At the harmonic transition-state theory on RPBE//rev-vdW-DF2 level, CHCHCHCHCHCO(a) → CHCHCHCHCH(a) + CO(a) on the rhodium (100) surface shows a log10 of the forward rate constant in s⁻¹ (200 °C) of 9.3, a log10 of the forward rate constant in s⁻¹ (300 °C) of 10.1, a log10 of the forward rate constant in s⁻¹ (400 °C) of 10.7 and a log10 of the backward rate constant in s⁻¹ (300 °C, per site at unit coverages) of 2.1.
According to harmonic transition-state theory on optB88-vdW//rev-vdW-DF2, the step in which adsorbed CHCHCC(O)CH2CH2CC and adsorbed O react to give adsorbed CCHCC(O)CH2CH2CC and adsorbed OH on Ir(100) (remark: the same calculation in rev-vdW-DF2 missed its lab check on barriers) has a log10 of the forward rate constant in s⁻¹ (200 °C, per site at unit coverages) of 3.3, a log10 of the forward rate constant in s⁻¹ (300 °C, per site at unit coverages) of 5.0, a log10 of the forward rate constant in s⁻¹ (400 °C, per site at unit coverages) of 6.2 and a log10 of the backward rate constant in s⁻¹ (300 °C, per site at unit coverages) of 8.0.
At the harmonic transition-state theory on r2SCAN+rVV10//rev-vdW-DF2 level, the reaction Mo(PhMe)2* → Mo(cyclo[C(CH2)CHCHCHCHCH])(PhMe)* + H* on Mo(110) precovered with 9.1 CO per nm² (in-plane cell area 1.75 nm²) (remark: the same calculation in rev-vdW-DF2 missed its lab check on clean surfaces' barriers; may be too fast, as any rise to the separated fragments isn't counted) shows a log10 of the forward rate constant in s⁻¹ (200 °C) of 12.5, a log10 of the forward rate constant in s⁻¹ (300 °C) of 12.6 and a log10 of the forward rate constant in s⁻¹ (400 °C) of 12.8.
At the harmonic transition-state theory on optB88-vdW//rev-vdW-DF2 level, the reaction Ru(C2H5)Cp(CO)2* + O* → Ru(CH3CH)Cp(CO)2* + OH* on Ru(0001) precovered with 5.0 O per nm² (1.59 nm² cell) (remark: the same calculation in rev-vdW-DF2 missed its lab check on clean surfaces' barriers; may be too fast, as any rise to the separated fragments isn't counted) shows a log10 of the forward rate constant in s⁻¹ (200 °C, per site at unit coverages) of 1.0, a log10 of the forward rate constant in s⁻¹ (300 °C, per site at unit coverages) of 3.0 and a log10 of the forward rate constant in s⁻¹ (400 °C, per site at unit coverages) of 4.5.